Relaxed structures from a DFT study of MoO2Br2 adsorbed on Mo(321) precovered with 7.2 CO per nm²

They can include metastable forms and reference structures, such as a clean host or a free molecule. Learned potentials proposed many of the starting structures, and made any amorphous part.

A slab (C8Mo66O8), relaxed in rev-vdW-DF2 with the first 30 atoms held:
82
Lattice="9.9571 0 0 -1.9914 11.1768 0 0 0 25" pbc="T T F"
Mo 0 0 6
Mo 7.966 1.863 6
Mo 5.974 3.726 6
Mo 3.983 5.588 6
Mo 1.991 7.451 6
Mo 0 9.314 6
Mo 2.987 0.532 6.841
Mo 0.996 2.395 6.841
Mo 8.961 4.258 6.841
Mo 6.97 6.121 6.841
Mo 4.978 7.983 6.841
Mo 2.987 9.846 6.841
Mo 5.974 1.065 7.683
Mo 3.983 2.927 7.683
Mo 1.991 4.79 7.683
Mo 0 6.653 7.683
Mo 7.966 8.516 7.683
Mo 5.974 10.379 7.683
Mo 8.961 1.597 8.525
Mo 6.97 3.46 8.525
Mo 4.978 5.322 8.525
Mo 2.987 7.185 8.525
Mo 0.996 9.048 8.525
Mo -0.996 10.911 8.525
Mo 3.983 0.266 9.366
Mo 1.991 2.129 9.366
Mo 0 3.992 9.366
Mo 7.966 5.854 9.366
Mo 5.974 7.717 9.366
Mo 3.983 9.58 9.366
Mo 6.968 0.795 10.184
Mo 4.972 2.657 10.218
Mo 3.003 4.516 10.191
Mo 1.002 6.361 10.193
Mo -0.987 8.253 10.182
Mo 6.963 10.118 10.202
Mo 7.973 3.192 11.008
Mo 2.03 8.767 11.029
Mo 0.025 10.64 11.015
Mo 0.032 1.312 11.078
Mo 6.012 5.047 11.095
Mo 4.012 6.923 11.057
Mo 3.022 1.834 11.909
Mo 0.999 3.708 11.905
Mo -0.976 5.588 11.919
Mo 7.006 7.468 11.889
Mo 5.044 9.332 11.908
Mo 3.008 11.13 11.891
Mo 0.113 7.922 12.638
Mo 7.989 0.547 12.746
Mo 6.017 2.273 12.728
Mo 3.992 4.232 12.734
Mo 2.061 6.011 12.724
Mo 8.056 9.768 12.726
Mo 8.925 2.993 13.543
Mo 6.886 4.697 13.546
Mo 0.973 1.077 13.554
Mo 5.138 6.763 13.617
Mo 0.94 10.378 13.647
Mo 3.051 8.411 13.668
Mo 1.865 3.401 14.315
Mo 3.814 10.92 14.292
C 5.282 3.589 14.394
Mo 8.005 7.303 14.422
C -0.569 9.135 14.438
C 7.296 11.132 14.405
Mo 3.888 1.901 14.518
Mo -0.078 5.591 14.485
C 1.577 7.165 14.512
Mo 5.851 9.486 14.541
C 6.218 6.31 15.22
C -0.253 3.484 15.261
C 1.778 10.963 15.294
C 4.05 8.477 15.403
O 4.958 3.265 15.615
O 1.091 6.873 15.648
O -0.949 8.719 15.585
O 7.031 10.775 15.627
O 0.592 4.044 16.047
O 4.518 0.369 16.134
O 6.942 6.493 16.215
O 4.69 8.697 16.42

A slab (C8Mo66O8), relaxed in rev-vdW-DF2 with the first 30 atoms held:
82
Lattice="9.9571 0 0 -1.9914 11.1768 0 0 0 25" pbc="T T F"
Mo 0 0 6
Mo 7.966 1.863 6
Mo 5.974 3.726 6
Mo 3.983 5.588 6
Mo 1.991 7.451 6
Mo 0 9.314 6
Mo 2.987 0.532 6.841
Mo 0.996 2.395 6.841
Mo 8.961 4.258 6.841
Mo 6.97 6.121 6.841
Mo 4.978 7.983 6.841
Mo 2.987 9.846 6.841
Mo 5.974 1.065 7.683
Mo 3.983 2.927 7.683
Mo 1.991 4.79 7.683
Mo 0 6.653 7.683
Mo 7.966 8.516 7.683
Mo 5.974 10.379 7.683
Mo 8.961 1.597 8.525
Mo 6.97 3.46 8.525
Mo 4.978 5.322 8.525
Mo 2.987 7.185 8.525
Mo 0.996 9.048 8.525
Mo -0.996 10.911 8.525
Mo 3.983 0.266 9.366
Mo 1.991 2.129 9.366
Mo 0 3.992 9.366
Mo 7.966 5.854 9.366
Mo 5.974 7.717 9.366
Mo 3.983 9.58 9.366
Mo 6.989 0.775 10.205
Mo 4.986 2.656 10.195
Mo 2.987 4.526 10.187
Mo 0.991 6.391 10.168
Mo -1 8.246 10.219
Mo 6.978 10.107 10.195
Mo 8.004 3.174 11.033
Mo 6.006 5.053 11.013
Mo 1.989 8.79 11.029
Mo 0.036 10.622 11.027
Mo 0.058 1.336 11.107
Mo 4.017 6.907 11.075
Mo 3.018 1.859 11.922
Mo 1.063 3.76 11.881
Mo -0.962 5.548 11.892
Mo 7.006 7.425 11.908
Mo 4.982 9.28 11.911
Mo 3.012 11.168 11.93
Mo 8.018 0.421 12.749
Mo 6.068 2.35 12.67
Mo 4.055 4.222 12.687
Mo 2.003 6.133 12.715
Mo 0.039 7.878 12.739
Mo 7.989 9.818 12.728
Mo 1.085 1.127 13.492
Mo 6.951 4.793 13.643
Mo 4.969 6.638 13.565
Mo 2.974 8.546 13.585
Mo 9.029 2.818 13.679
Mo 0.937 10.341 13.653
Mo -0.155 5.325 14.287
Mo 5.877 8.976 14.314
Mo 4.036 1.843 14.403
C 5.37 3.687 14.437
C 3.198 5.654 14.404
C -0.661 9.209 14.436
Mo 3.993 11.142 14.437
C 7.527 1.642 14.533
Mo 1.912 3.788 14.458
Mo 7.898 7.485 14.515
C 7.798 5.372 15.29
C 3.784 9.058 15.276
C 3 0.134 15.373
C 0.157 2.765 15.356
O 4.953 3.281 15.577
O 2.936 5.193 15.589
O -1.034 8.859 15.634
O 7 1.353 15.652
O 8.548 5.945 16.136
O 4.617 9.617 16.068
O 3.223 0.845 16.331
O 0.872 2.802 16.347

A slab (C8Mo66O8), relaxed in rev-vdW-DF2 with the first 30 atoms held:
82
Lattice="9.9571 0 0 -1.9914 11.1768 0 0 0 25" pbc="T T F"
Mo 0 0 6
Mo 7.966 1.863 6
Mo 5.974 3.726 6
Mo 3.983 5.588 6
Mo 1.991 7.451 6
Mo 0 9.314 6
Mo 2.987 0.532 6.841
Mo 0.996 2.395 6.841
Mo 8.961 4.258 6.841
Mo 6.97 6.121 6.841
Mo 4.978 7.983 6.841
Mo 2.987 9.846 6.841
Mo 5.974 1.065 7.683
Mo 3.983 2.927 7.683
Mo 1.991 4.79 7.683
Mo 0 6.653 7.683
Mo 7.966 8.516 7.683
Mo 5.974 10.379 7.683
Mo 8.961 1.597 8.525
Mo 6.97 3.46 8.525
Mo 4.978 5.322 8.525
Mo 2.987 7.185 8.525
Mo 0.996 9.048 8.525
Mo -0.996 10.911 8.525
Mo 3.983 0.266 9.366
Mo 1.991 2.129 9.366
Mo 0 3.992 9.366
Mo 7.966 5.854 9.366
Mo 5.974 7.717 9.366
Mo 3.983 9.58 9.366
Mo 6.966 0.801 10.218
Mo 4.983 2.654 10.196
Mo 3.004 4.501 10.204
Mo 1.013 6.38 10.2
Mo -0.996 8.245 10.193
Mo 6.966 10.12 10.164
Mo 0.002 1.338 11.028
Mo 7.992 3.177 11.022
Mo 2.021 8.775 11.019
Mo 6.025 5.053 11.087
Mo 4.035 6.895 11.079
Mo 0.034 10.63 11.083
Mo 2.998 1.827 11.91
Mo 1.024 3.706 11.922
Mo -0.977 5.568 11.936
Mo 7.024 7.479 11.858
Mo 5.015 9.3 11.886
Mo 3.018 11.141 11.914
Mo 8.014 0.449 12.735
Mo 5.999 2.372 12.729
Mo 2.039 6.065 12.662
Mo 0.073 7.938 12.697
Mo 7.989 9.858 12.715
Mo 4.022 4.16 12.767
Mo 7.012 4.864 13.502
Mo 0.998 1.123 13.572
Mo 8.918 2.899 13.647
Mo 4.986 6.597 13.565
Mo 0.98 10.343 13.581
Mo 2.965 8.5 13.661
Mo 3.908 1.506 14.31
Mo 5.831 9.005 14.273
C 7.287 1.807 14.441
Mo 2.054 3.685 14.448
Mo 0.101 5.531 14.402
Mo 7.813 7.402 14.419
C -0.854 9.284 14.401
Mo 5.93 0.023 14.504
C 1.397 7.41 14.462
C 3.694 5.324 14.604
C 1.83 1.579 15.272
C 3.837 9.066 15.301
C 9.182 3.735 15.419
O 6.945 1.399 15.63
O 0.966 6.989 15.591
O -1.097 8.863 15.595
O 3.099 5.083 15.687
C 6.946 6.114 15.738
O 2.657 2.162 16.058
O 4.579 9.674 16.129
O -0.51 4.405 16.389
O 6.501 5.421 16.573

A slab (Br2C8Mo67O10), relaxed in rev-vdW-DF2 with the first 30 atoms held:
87
Lattice="9.9571 0 0 -1.9914 11.1768 0 0 0 25" pbc="T T F"
Mo 0 0 6
Mo 7.966 1.863 6
Mo 5.974 3.726 6
Mo 3.983 5.588 6
Mo 1.991 7.451 6
Mo 0 9.314 6
Mo 2.987 0.532 6.841
Mo 0.996 2.395 6.841
Mo 8.961 4.258 6.841
Mo 6.97 6.121 6.841
Mo 4.978 7.983 6.841
Mo 2.987 9.846 6.841
Mo 5.974 1.065 7.683
Mo 3.983 2.927 7.683
Mo 1.991 4.79 7.683
Mo 0 6.653 7.683
Mo 7.966 8.516 7.683
Mo 5.974 10.379 7.683
Mo 8.961 1.597 8.525
Mo 6.97 3.46 8.525
Mo 4.978 5.322 8.525
Mo 2.987 7.185 8.525
Mo 0.996 9.048 8.525
Mo -0.996 10.911 8.525
Mo 3.983 0.266 9.366
Mo 1.991 2.129 9.366
Mo 0 3.992 9.366
Mo 7.966 5.854 9.366
Mo 5.974 7.717 9.366
Mo 3.983 9.58 9.366
Mo 6.974 0.795 10.209
Mo 4.996 2.639 10.205
Mo 3.015 4.493 10.194
Mo 1.001 6.388 10.178
Mo -1.001 8.265 10.193
Mo 6.966 10.124 10.187
Mo 4.029 6.901 11.018
Mo 2.002 8.782 11.033
Mo 0.02 10.635 11.041
Mo 0.044 1.34 11.098
Mo 8.004 3.158 11.069
Mo 6.025 5.038 11.093
Mo 3.009 1.812 11.928
Mo 1.034 3.735 11.9
Mo -0.986 5.565 11.896
Mo 7.019 7.479 11.874
Mo 5.004 9.267 11.885
Mo 3.006 11.137 11.912
Mo 2.092 6.046 12.622
Mo 4.045 4.148 12.718
Mo 0.056 7.916 12.701
Mo 7.958 9.852 12.748
Mo 7.989 0.473 12.755
Mo 6.029 2.377 12.811
Mo 7.032 4.844 13.512
Mo 0.983 1.093 13.562
Mo 9.028 2.96 13.581
Mo 2.933 8.377 13.617
Mo 5.026 6.55 13.664
Mo 0.879 10.382 13.688
Mo 2.095 3.605 14.326
Mo 7.883 7.347 14.319
Mo 5.875 9.077 14.331
Mo 3.804 10.754 14.273
Mo -0.09 5.535 14.393
C 1.326 7.244 14.416
C -0.795 9.221 14.447
Mo 3.956 1.614 14.489
C 3.499 5.421 14.544
O 7.128 3.066 14.56
Mo 7.654 1.183 15.175
O 5.688 1.115 15.55
C 5.77 6.751 15.545
O 2.944 5.088 15.624
O 0.952 6.891 15.588
O -1.098 8.707 15.591
C 3.126 8.755 15.6
C 0.87 10.832 15.666
Br 0.128 1.926 15.964
C 8.735 4.978 15.987
C 3.344 2.452 16.217
Br 6.211 10.271 16.631
O 5.983 6.686 16.705
O 3.14 8.76 16.765
O 0.743 10.804 16.825
O 8.165 4.686 16.955
O 3.125 2.746 17.319

A slab (Br2C8Mo67O10), relaxed in rev-vdW-DF2 with the first 30 atoms held:
87
Lattice="9.9571 0 0 -1.9914 11.1768 0 0 0 25" pbc="T T F"
Mo 0 0 6
Mo 7.966 1.863 6
Mo 5.974 3.726 6
Mo 3.983 5.588 6
Mo 1.991 7.451 6
Mo 0 9.314 6
Mo 2.987 0.532 6.841
Mo 0.996 2.395 6.841
Mo 8.961 4.258 6.841
Mo 6.97 6.121 6.841
Mo 4.978 7.983 6.841
Mo 2.987 9.846 6.841
Mo 5.974 1.065 7.683
Mo 3.983 2.927 7.683
Mo 1.991 4.79 7.683
Mo 0 6.653 7.683
Mo 7.966 8.516 7.683
Mo 5.974 10.379 7.683
Mo 8.961 1.597 8.525
Mo 6.97 3.46 8.525
Mo 4.978 5.322 8.525
Mo 2.987 7.185 8.525
Mo 0.996 9.048 8.525
Mo -0.996 10.911 8.525
Mo 3.983 0.266 9.366
Mo 1.991 2.129 9.366
Mo 0 3.992 9.366
Mo 7.966 5.854 9.366
Mo 5.974 7.717 9.366
Mo 3.983 9.58 9.366
Mo 6.966 0.807 10.211
Mo 4.992 2.642 10.219
Mo 3.014 4.506 10.188
Mo 1.017 6.382 10.174
Mo -1.005 8.252 10.193
Mo 6.971 10.126 10.167
Mo 1.999 8.796 11.015
Mo 0.022 10.639 11.018
Mo 0.034 1.337 11.093
Mo 7.989 3.169 11.078
Mo 6.025 5.039 11.088
Mo 4.042 6.899 11.069
Mo 3.02 1.814 11.908
Mo 1.028 3.714 11.891
Mo -0.99 5.58 11.912
Mo 7.005 7.489 11.855
Mo 5.008 9.292 11.875
Mo 3.001 11.164 11.937
Mo 2.056 6.077 12.607
Mo 7.971 0.44 12.674
Mo 4.027 4.155 12.746
Mo 0.091 7.93 12.675
Mo 7.992 9.829 12.743
Mo 6.041 2.371 12.849
Mo 7.01 4.87 13.515
Mo 0.947 1.081 13.556
Mo 9.034 2.979 13.582
Mo 4.978 6.575 13.58
Mo 2.987 8.433 13.62
Mo 0.9 10.325 13.693
Mo 2.128 3.643 14.338
Mo 5.895 9.085 14.338
Mo 3.864 10.86 14.307
Mo 0.076 5.474 14.368
C 1.388 7.326 14.438
Mo 7.819 7.343 14.396
Mo 3.743 1.519 14.484
C -0.801 9.207 14.47
O 7.132 3.115 14.603
C 3.782 5.273 14.681
O -0.283 1.636 15.058
Mo 7.739 1.253 15.172
C 3.782 8.274 15.478
O 1.005 6.918 15.584
O -1.082 8.686 15.615
O 3.128 5.003 15.707
C 1.293 10.191 15.679
C 6.898 6.282 15.876
C 2.515 1.952 16.022
C -0.437 4.376 15.995
Br 5.49 1.261 16.477
O 3.98 8.077 16.621
Br 6.469 10.379 16.575
O 6.449 5.763 16.817
O 1.347 9.994 16.821
O 1.906 2.069 17.015
O 9.193 3.848 16.975

A slab (Br2C8Mo67O10), relaxed in rev-vdW-DF2 with the first 30 atoms held:
87
Lattice="9.9571 0 0 -1.9914 11.1768 0 0 0 25" pbc="T T F"
Mo 0 0 6
Mo 7.966 1.863 6
Mo 5.974 3.726 6
Mo 3.983 5.588 6
Mo 1.991 7.451 6
Mo 0 9.314 6
Mo 2.987 0.532 6.841
Mo 0.996 2.395 6.841
Mo 8.961 4.258 6.841
Mo 6.97 6.121 6.841
Mo 4.978 7.983 6.841
Mo 2.987 9.846 6.841
Mo 5.974 1.065 7.683
Mo 3.983 2.927 7.683
Mo 1.991 4.79 7.683
Mo 0 6.653 7.683
Mo 7.966 8.516 7.683
Mo 5.974 10.379 7.683
Mo 8.961 1.597 8.525
Mo 6.97 3.46 8.525
Mo 4.978 5.322 8.525
Mo 2.987 7.185 8.525
Mo 0.996 9.048 8.525
Mo -0.996 10.911 8.525
Mo 3.983 0.266 9.366
Mo 1.991 2.129 9.366
Mo 0 3.992 9.366
Mo 7.966 5.854 9.366
Mo 5.974 7.717 9.366
Mo 3.983 9.58 9.366
Mo 6.975 0.8 10.208
Mo 4.996 2.641 10.208
Mo 3.011 4.493 10.19
Mo 1.008 6.39 10.171
Mo -1.006 8.259 10.196
Mo 6.969 10.132 10.193
Mo 2.001 8.782 11.026
Mo 0.015 10.636 11.037
Mo 0.041 1.337 11.1
Mo 8.003 3.162 11.072
Mo 6.025 5.032 11.081
Mo 4.038 6.896 11.057
Mo 3.003 1.815 11.928
Mo 1.029 3.736 11.896
Mo -0.992 5.576 11.905
Mo 7.005 7.487 11.854
Mo 4.998 9.283 11.879
Mo 2.999 11.138 11.913
Mo 2.062 6.042 12.61
Mo 4.035 4.155 12.727
Mo 0.072 7.925 12.693
Mo 7.983 0.476 12.764
Mo 6.026 2.377 12.809
Mo 7.96 9.825 12.758
Mo 7.011 4.86 13.506
Mo 0.981 1.09 13.552
Mo 9.02 2.975 13.594
Mo 4.969 6.566 13.553
Mo 2.939 8.367 13.622
Mo 0.875 10.386 13.681
Mo 2.081 3.617 14.331
Mo 5.855 9.057 14.322
Mo 3.779 10.751 14.275
Mo -0.066 5.531 14.385
C 1.31 7.263 14.418
Mo 7.762 7.317 14.393
Mo 3.947 1.618 14.487
C -0.779 9.147 14.456
O 7.122 3.078 14.559
C 3.549 5.407 14.564
Mo 7.646 1.184 15.17
O 5.679 1.12 15.543
O 2.954 5.112 15.628
O 0.939 6.9 15.589
O -1.07 8.697 15.613
C 3.209 8.68 15.605
C 0.876 10.809 15.663
C 6.377 6.822 15.801
Br 0.116 1.92 15.953
C 8.772 4.98 16.006
C 3.322 2.463 16.207
Br 6.206 10.272 16.619
O 5.769 6.554 16.769
O 3.233 8.674 16.77
O 0.769 10.784 16.823
O 8.252 4.652 16.988
O 3.095 2.754 17.309

A slab (Br2C8Mo67O10), relaxed in rev-vdW-DF2 with the first 30 atoms held:
87
Lattice="9.9571 0 0 -1.9914 11.1768 0 0 0 25" pbc="T T F"
Mo 0 0 6
Mo 7.966 1.863 6
Mo 5.974 3.726 6
Mo 3.983 5.588 6
Mo 1.991 7.451 6
Mo 0 9.314 6
Mo 2.987 0.532 6.841
Mo 0.996 2.395 6.841
Mo 8.961 4.258 6.841
Mo 6.97 6.121 6.841
Mo 4.978 7.983 6.841
Mo 2.987 9.846 6.841
Mo 5.974 1.065 7.683
Mo 3.983 2.927 7.683
Mo 1.991 4.79 7.683
Mo 0 6.653 7.683
Mo 7.966 8.516 7.683
Mo 5.974 10.379 7.683
Mo 8.961 1.597 8.525
Mo 6.97 3.46 8.525
Mo 4.978 5.322 8.525
Mo 2.987 7.185 8.525
Mo 0.996 9.048 8.525
Mo -0.996 10.911 8.525
Mo 3.983 0.266 9.366
Mo 1.991 2.129 9.366
Mo 0 3.992 9.366
Mo 7.966 5.854 9.366
Mo 5.974 7.717 9.366
Mo 3.983 9.58 9.366
Mo 6.968 0.809 10.218
Mo 4.995 2.64 10.217
Mo 3.01 4.506 10.189
Mo 1.019 6.381 10.178
Mo -1.004 8.252 10.192
Mo 6.968 10.125 10.168
Mo 1.999 8.796 11.021
Mo 0.015 10.636 11.02
Mo 0.034 1.329 11.097
Mo 7.998 3.167 11.084
Mo 6.023 5.03 11.085
Mo 4.035 6.905 11.063
Mo 7.008 7.482 11.847
Mo 3.022 1.836 11.918
Mo 1.035 3.709 11.893
Mo -0.989 5.574 11.913
Mo 5 9.296 11.877
Mo 2.997 11.155 11.924
Mo 2.061 6.062 12.625
Mo 7.965 0.446 12.681
Mo 4.062 4.186 12.723
Mo 0.085 7.921 12.676
Mo 7.969 9.817 12.735
Mo 6.024 2.369 12.87
Mo 7.02 4.864 13.516
Mo 0.937 1.072 13.558
Mo 9.037 2.972 13.594
Mo 4.985 6.592 13.563
Mo 2.979 8.427 13.622
Mo 0.865 10.341 13.67
Mo 5.887 9.077 14.322
Mo 3.839 10.858 14.309
Mo 3.844 1.573 14.366
Mo 2.158 3.601 14.415
Mo 0.068 5.463 14.375
C 1.373 7.317 14.438
Mo 7.812 7.329 14.397
C -0.812 9.168 14.444
O 7.128 3.112 14.617
C 3.747 5.34 14.661
O 9.613 1.549 15.035
Mo 7.683 1.241 15.189
O 0.991 6.909 15.587
C 3.494 8.573 15.572
O -1.094 8.672 15.604
O 3.159 5.052 15.717
C 0.97 10.513 15.68
C 6.908 6.226 15.855
C -0.363 4.305 15.982
C 2.138 2.439 16.089
Br 5.414 1.266 16.496
Br 6.41 10.343 16.578
O 3.609 8.464 16.732
O 6.46 5.684 16.785
O 0.925 10.431 16.835
O 9.269 3.776 16.964
O 2.006 1.981 17.151

A slab (Br2C8Mo67O10), relaxed in rev-vdW-DF2 with the first 30 atoms held:
87
Lattice="9.9571 0 0 -1.9914 11.1768 0 0 0 25" pbc="T T F"
Mo 0 0 6
Mo 7.966 1.863 6
Mo 5.974 3.726 6
Mo 3.983 5.588 6
Mo 1.991 7.451 6
Mo 0 9.314 6
Mo 2.987 0.532 6.841
Mo 0.996 2.395 6.841
Mo 8.961 4.258 6.841
Mo 6.97 6.121 6.841
Mo 4.978 7.983 6.841
Mo 2.987 9.846 6.841
Mo 5.974 1.065 7.683
Mo 3.983 2.927 7.683
Mo 1.991 4.79 7.683
Mo 0 6.653 7.683
Mo 7.966 8.516 7.683
Mo 5.974 10.379 7.683
Mo 8.961 1.597 8.525
Mo 6.97 3.46 8.525
Mo 4.978 5.322 8.525
Mo 2.987 7.185 8.525
Mo 0.996 9.048 8.525
Mo -0.996 10.911 8.525
Mo 3.983 0.266 9.366
Mo 1.991 2.129 9.366
Mo 0 3.992 9.366
Mo 7.966 5.854 9.366
Mo 5.974 7.717 9.366
Mo 3.983 9.58 9.366
Mo 6.965 0.807 10.21
Mo 4.991 2.643 10.219
Mo 3.014 4.506 10.19
Mo 1.016 6.382 10.173
Mo -1.006 8.253 10.193
Mo 6.97 10.127 10.168
Mo 1.999 8.797 11.014
Mo 0.021 10.639 11.019
Mo 0.033 1.338 11.093
Mo 7.988 3.17 11.078
Mo 6.024 5.039 11.088
Mo 4.039 6.899 11.066
Mo 3.019 1.815 11.91
Mo 1.026 3.717 11.892
Mo -0.991 5.58 11.912
Mo 7.003 7.488 11.852
Mo 5.006 9.292 11.874
Mo 2.999 11.165 11.938
Mo 2.055 6.08 12.608
Mo 7.971 0.443 12.674
Mo 4.026 4.158 12.748
Mo 0.089 7.929 12.671
Mo 7.986 9.828 12.743
Mo 6.037 2.37 12.851
Mo 7.006 4.868 13.515
Mo 0.945 1.082 13.556
Mo 9.032 2.982 13.583
Mo 4.976 6.578 13.577
Mo 2.987 8.435 13.617
Mo 0.89 10.323 13.69
Mo 2.127 3.652 14.338
Mo 5.894 9.086 14.333
Mo 3.858 10.854 14.308
Mo 0.066 5.48 14.37
C 1.386 7.331 14.438
Mo 7.809 7.338 14.393
Mo 3.74 1.521 14.487
C -0.8 9.186 14.463
O 7.128 3.111 14.604
C 3.764 5.301 14.679
O -0.279 1.643 15.059
Mo 7.743 1.248 15.168
C 3.698 8.406 15.513
O 1.001 6.922 15.583
O -1.082 8.673 15.61
O 3.113 5.021 15.704
C 1.186 10.297 15.697
C 6.831 6.329 15.873
C 2.523 1.991 16.023
C -0.489 4.395 15.993
Br 5.497 1.248 16.477
Br 6.492 10.378 16.567
O 3.873 8.241 16.663
O 6.36 5.84 16.819
O 1.208 10.122 16.844
O 1.914 2.124 17.015
O 9.117 3.869 16.965

A slab (C8Mo66O8), relaxed in rev-vdW-DF2 with the first 30 atoms held:
82
Lattice="9.9571 0 0 -1.9914 11.1768 0 0 0 25" pbc="T T F"
Mo 0 0 6
Mo 7.966 1.863 6
Mo 5.974 3.726 6
Mo 3.983 5.588 6
Mo 1.991 7.451 6
Mo 0 9.314 6
Mo 2.987 0.532 6.841
Mo 0.996 2.395 6.841
Mo 8.961 4.258 6.841
Mo 6.97 6.121 6.841
Mo 4.978 7.983 6.841
Mo 2.987 9.846 6.841
Mo 5.974 1.065 7.683
Mo 3.983 2.927 7.683
Mo 1.991 4.79 7.683
Mo 0 6.653 7.683
Mo 7.966 8.516 7.683
Mo 5.974 10.379 7.683
Mo 8.961 1.597 8.525
Mo 6.97 3.46 8.525
Mo 4.978 5.322 8.525
Mo 2.987 7.185 8.525
Mo 0.996 9.048 8.525
Mo -0.996 10.911 8.525
Mo 3.983 0.266 9.366
Mo 1.991 2.129 9.366
Mo 0 3.992 9.366
Mo 7.966 5.854 9.366
Mo 5.974 7.717 9.366
Mo 3.983 9.58 9.366
Mo 6.986 0.793 10.223
Mo 5.001 2.646 10.214
Mo 3.012 4.503 10.191
Mo 1.012 6.381 10.196
Mo -0.999 8.248 10.192
Mo 6.966 10.122 10.182
Mo 2.012 8.789 11.039
Mo 0.021 10.625 11.021
Mo 0.042 1.316 11.07
Mo 8.01 3.161 11.075
Mo 6.029 5.046 11.08
Mo 4.031 6.904 11.081
Mo 2.996 1.8 11.909
Mo 1 3.718 11.904
Mo -0.987 5.594 11.91
Mo 7.022 7.476 11.862
Mo 5.027 9.311 11.904
Mo 3.019 11.137 11.931
Mo 2.032 6.056 12.637
Mo 4.031 4.16 12.728
Mo 0.067 7.946 12.71
Mo 7.991 9.85 12.713
Mo 7.978 0.521 12.786
Mo 6.014 2.353 12.758
Mo 0.987 1.13 13.482
Mo 9.005 2.919 13.508
Mo 7.024 4.777 13.478
Mo 4.976 6.589 13.565
Mo 2.942 8.455 13.678
Mo 0.921 10.338 13.691
Mo 3.955 1.553 14.346
Mo 5.874 9.01 14.269
Mo 2.119 3.591 14.35
Mo 0.054 5.412 14.37
Mo 7.834 7.354 14.41
Mo 3.981 11.091 14.358
C 1.351 7.312 14.46
C -0.859 9.305 14.461
C 3.719 5.336 14.632
C 3.883 8.989 15.301
C 7.082 5.923 15.628
O 0.957 6.887 15.6
O -1.208 8.825 15.615
C -0.285 3.937 15.709
O 3.098 5.051 15.668
C 1.26 10.521 15.698
C 3.187 2.226 16.121
O 4.606 9.704 16.065
O 6.679 5.064 16.329
O -0.504 3.156 16.562
O 1.325 10.399 16.851
O 2.83 2.435 17.21
